Computed values

PBEsol predicts that W5Mo3 (P4/mmm) has a density of electronic states g(E) within roughly 0.4 eV on either side of the Fermi level of 0.549 states/eV per atom.
PBEsol+DMFT predicts that hexagonal Ta$_2$Fe$_3$Ga (P6$_3$/mmc) has a largest persistent d-electron local moment in the paramagnet of 1.060 Bohr magnetons, a largest instantaneous d-shell magnetic moment of 2.023 Bohr magnetons and a quasiparticle mass renormalization of 2.541.
r²SCAN predicts that tetragonal HfTaNb (P4/nmm) has an a of 3.327 Å, a c-axis lattice parameter of 10.52 Å, a calculated density of 12.90 g cm⁻³, a nearest-neighbor distance averaged over all atoms of 2.880 Å and an average distance d$_{avg}$ from Ta to the 13 nearest atoms of 3.057 Å.
r2SCAN+SOC predicts that a neutral Mg vacancy in MgScAu2 (P63/mmc) (32-atom cell, from the pure elements) (remark: doubtful: it includes the strain energy of another functional's geometry) has a defect formation energy of 1.89 eV.
HSE06 predicts that tetragonal PrSF (P4/nmm) has a magnetic moment of 0.67 μ_B/atom.
HSE06 predicts that orthorhombic Mg$_2$In$_5$Bi (Pbam) (remark: doubtful: it includes the strain energy of another functional's geometry) has a formation energy per atom of -0.04 eV/atom.
PET-OMat-S (machine-learned potential) gives Hf2NbVN4 (Cm) a min. optical phonon freq. at Γ (imag. as negative) of 120.3 cm⁻¹.
r2SCAN+D3(BJ)-ATM gives the hexagonal Ca$_3$SeC$_3$ (11$\bar{2}$0) surface (P$\bar{6}$m2) (film thickness 8.1 Å) a γ$_{surf}$ of 0.94 J/m^2.
vdW-DF2 gives orthorhombic KBa$_2$BiO$_5$ (Immm) (remark: doubtful: it includes the strain energy of another functional's geometry) a formation energy per atom of -2.06 eV/atom.
HSE06 predicts that antimony on the germanium site in natisite-type Na$_2$TiGeO$_5$ (1 of 4 replaced) has a calculated maximum bandgap in the neighbourhood of the Fermi energy of 2.870 eV, a calculated E$_{LUMO}$ − E$_{HOMO}$ of 1.279 eV, a total magnetic moment per cell of 1 Bohr magnetons and a largest local magnetic moment (spin contribution) of 0.132 Bohr magnetons.
PBEsol gives the rhombohedral BaAgF$_6$ (11$\bar{2}$0) surface (R$\bar{3}$m) (film thickness 7.5 Å) a γ$_{surf}$ of 0.15 J/m^2.
PET-MAD-S 1.6 (machine-learned potential) predicts that sulfur on the tellurium site (site 1 of 2) in monoclinic Pb$_8$Se$_5$Te$_3$ (C2/m) (1 of 9 replaced) has an energy of substitution of -0.22 eV.
r²SCAN gives the orthorhombic TiMoGe$_4$ (110) surface (F222) (film thickness 8.5 Å) a γ$_{surf}$ of 1.57 J/m^2.
PET-OMat-S (machine-learned potential) gives monoclinic Cd$_2$Hg$_3$Se$_2$TeS$_2$ (Pm) a bulk modulus K of 43 GPa.
WC predicts that a neutral Si-on-Au antisite in Pd2AuSi4 (R-3m) (28-atom cell) has a density of electronic states g(E) within roughly 0.4 eV on either side of the Fermi level of 0.319 states/eV per atom.
HSE06 gives a neutral boron-site vacancy in tetragonal SrRu$_2$BGe$_2$ (P4/mmm) (periodic cell with 24 atoms) a density of electronic states g(E) within roughly 0.4 eV on either side of the Fermi level of 0.176 states/eV per atom.